According to LDA (VWN), ZrS (P4/nmm) (under biaxial strain of -1% in the (100) plane) has a density of states within about 0.2 eV of the Fermi level of 0.629 states/eV per atom and a mean Fermi velocity of 5.173 10⁵ m/s.
At the WC level, Ni6InAs (P4/mmm) ((100) biaxial strain, ε∥ = +2.4%, ε⊥ = 0) (remark: doubtful) shows a density of states within about 0.2 eV of the Fermi level of 0.628 states/eV per atom.